formula  case  theory  remark  result
hydroxylated hexagonal La₂O₃(0001) with a surface OH concentration of 10.0 × 10¹⁴ cm⁻²  surface O atom (bonded to H and 2 La, and to C of the adsorbate; 0.3 Å above the adsorbate-free surface's top heavy atom) beside intact adsorbed acetic acid, surface coverage 0.83 nm⁻²  r2SCAN ΔSCF on r2SCAN+rVV10 geometries  its lab check passed, but had no case like this; one of several forms of this termination; the surface is metastable, as it has a lower form; the substrate's O line converged slowly; at best metastable, as a reacted form is lower; a bond of the surface opens  O 1s CLS in the initial-state approximation, relative to the substrate peak 2.51 eV
pristine β-Si₃N₄(0001)  O atom (in CO; bonded to C) of reacted Mo(CO)6 (split into C5MoO5 (on N and Si) and CO (on N and Si)), surface coverage 0.67 nm⁻²  r2SCAN ΔSCF on r2SCAN+rVV10 geometries  not checked against measurements; the surface is metastable, as it has a lower form; other products may be lower  initial-state part of the O 1s shift (relative to O bonded to C in gaseous hexacarbonylmolybdenum) -2.03 eV
(101)-oriented α-cristobalite SiO₂ with a single-silanol surface concentration of 4.9 × 10¹⁴ cm⁻²  surface O atom (bonded to Si, and to Sb of the adsorbate; 0.3 Å below the adsorbate-free surface's top heavy atom) beside the adsorbed product of the step O-Sb(NMe2)2* + H → O-Sb(NMe2)* + HNMe2 (earlier: Sb(NMe2)3 binds at O-H and loses NMe2 as HNMe2), surface coverage 0.61 nm⁻²  r2SCAN ΔSCF on r2SCAN+rVV10 geometries  its lab check passed, but had no case like this; the product may have lower forms  O 1s CLS in the initial-state approximation, relative to the substrate peak -0.43 eV
amorphous HfO₂ on an amorphous In₂O₃ substrate  O atom (bonded to 3 In at 2.04 to 2.30 Å; 3.7 Å from the defect's centre; 4.1 Å into the amorphous In2O3 from the interface) at an O vacancy with 2 N in place of 2 O beside it (charge +3; spin moment 1 μB; 1.0 Å into the amorphous In2O3 from the interface) in a stack  PBEsol ΔSCF on HSE06 geometries  atoms' shifts narrowly missed their lab check; one small model of the interface; includes a wider rearrangement of the stack; an unsure alignment; atoms move off their sites; the defect has rebonded away from its first site  oxygen 1s chemical shift excluding final-state screening, referred to the average photoemission line inside the amorphous In₂O₃ film without the defect 0.23 eV; screening contribution to the O 1s binding-energy shift with respect to the average inside the a-In₂O₃ without the defect -0.04 eV
sphalerite-type ZnS(110) with one H₂S for each top-layer Zn, one third of them dissociated into SH and H  O atom (bonded to Mo; accepting an H bond from S; one of 2 alike) of intact adsorbed MoO2Cl2, surface coverage 0.82 nm⁻²  r2SCAN ΔSCF on r2SCAN+rVV10 geometries  not checked against measurements; the surface is metastable, as it has a lower form  initial-state component of the O 1s binding energy shift with respect to O bound to Mo in gaseous MoO₂Cl₂ -0.88 eV
TiO₂(001) (anatase, hydroxylated, terminal OH at 4.7 nm⁻²)  O atom (bonded to O and 3 Ti of the surface) of adsorbed atomic O, surface coverage 0.78 nm⁻²  r2SCAN ΔSCF on r2SCAN+rVV10 geometries  the real surface's full reconstruction is left out; a bond of the surface opens  O 1s CLS in the initial-state approximation, relative to the substrate peak 2.22 eV
pristine (001) facet of m-HfO₂  O atom (bonded to C, and to Hf of the surface) of intact adsorbed CoCp(CO)2, surface coverage 0.95 nm⁻²  r2SCAN ΔSCF on r2SCAN+rVV10 geometries  its lab check passed, but had no case like this; the surface is metastable, as it has a lower form; a bond of the surface opens  O 1s CLS in the initial-state approximation, relative to the substrate peak 0.58 eV
bare Si0.5Ge0.5(100), with buckled dimers (p(2×2))  O atom (bonded to Mo, and to Si of the surface) of intact adsorbed MoO2Cl2, coverage 0.82 per nm²  r2SCAN ΔSCF on r2SCAN+rVV10 geometries  not checked against measurements; one random arrangement of the alloy; at best metastable, as a reacted form is lower  initial-state component of the O 1s binding energy shift with respect to O bound to Mo in gaseous MoO₂Cl₂ 0.11 eV